DFT-PBEsol run on Na2MgZnAs2 (space group P-4m2), +2% biaxial strain in the (001) plane, other dimensions held finished: energy relative to the unstrained cell = 4.010 meV/atom, mean in-plane stress, positive in tension = 1.784 GPa
DFT-PBEsol run on CdTe, +3.6% uniaxial strain parallel to [001] finished: energy relative to the unstrained cell = 3.464 meV/atom, uniaxial stress, positive in tension = 0.976 GPa
r2SCAN+D3(BJ) run on anti-CdCl2-type Cs2O, +1.2% biaxial strain parallel to (0001) finished: energy relative to the unstrained cell = 0.748 meV/atom, mean in-plane stress, positive in tension = 0.298 GPa
DFT-PBEsol run on ordered Sn0.25Si0.75 (space group Fmm2), +0.75% biaxial strain parallel to (010) finished: energy relative to the unstrained cell = 1.028 meV/atom, mean in-plane stress, positive in tension = 0.940 GPa
rigid-ion Morse (force field) run on Sn2SiGeO8 (space group Immm), +1% biaxial strain in the (001) plane finished: energy relative to the unstrained cell = 4.222 meV/atom, mean in-plane stress, positive in tension = 6.390 GPa
PET-OMat-S (machine-learned potential) run on SrCaMg4 (space group P63mc), -4.5% biaxial strain in the (0001) plane, other dimensions held finished: energy relative to the unstrained cell = 28.31 meV/atom, mean in-plane stress, positive in tension = -3.869 GPa
PET-OMat-S (machine-learned potential) run on Co3NiSi8 (space group Pm-3m), +2% uniaxial strain along [110], other dimensions held finished: energy relative to the unstrained cell = 3.583 meV/atom, uniaxial stress, positive in tension = 4.233 GPa
MACE-MPA-0 (machine-learned potential) run on BaLiP (space group P-62m), +0.8% biaxial strain parallel to (0001) finished: energy relative to the unstrained cell = 0.632 meV/atom, mean in-plane stress, positive in tension = 0.486 GPa
PET-OMat-S (machine-learned potential) run on TiSn2S6, sheet, +0.75% biaxial strain in its plane finished: energy relative to the unstrained cell = 1.074 meV/atom, mean in-plane stress, positive in tension = 0.595 N/m
DFT-r2SCAN run on ordered InSb0.25P0.75 (space group P-43m), +1.5% biaxial strain parallel to (001) finished: energy relative to the unstrained cell = 3.107 meV/atom, mean in-plane stress, positive in tension = 1.195 GPa
PET-OMat-S (machine-learned potential) run on Sc2PBr2Cl (space group Pmmm), (010)-plane biaxial strain: +2%, cell clamped out of plane finished: energy relative to the unstrained cell = 9.258 meV/atom, mean in-plane stress, positive in tension = 2.834 GPa
DFT-PBE run on HfSi5C4Ge2 (space group Pmm2), -1.6% biaxial strain in the (100) plane (remark: doubtful) finished: energy relative to the unstrained cell = 6.730 meV/atom
PET-MAD-S 1.6+D3(BJ) (machine-learned potential) run on AlInScN3 (space group Cm), (001)-plane biaxial strain: -3.6%, cell clamped out of plane finished: energy relative to the unstrained cell = 50.09 meV/atom, mean in-plane stress, positive in tension = -23.18 GPa
rev-vdW-DF2 run on alpha-GeS, (100)-plane biaxial strain: +2.4%, cell clamped out of plane finished: energy relative to the unstrained cell = 6.915 meV/atom, mean in-plane stress, positive in tension = 2.211 GPa
DFT-PBEsol run on Cu8O2SeS (space group F-43m), (001)-plane biaxial strain: -3%, cell clamped out of plane (remark: doubtful) finished: energy relative to the unstrained cell = 19.32 meV/atom
RPBE run on ordered Al0.75In0.25 (space group I4/mmm), +2% biaxial strain parallel to (001) (remark: doubtful: the k-mesh, or the interpolation on it, may be too coarse) finished: energy relative to the unstrained cell = 2.221 meV/atom, mean in-plane stress, positive in tension = 1.057 GPa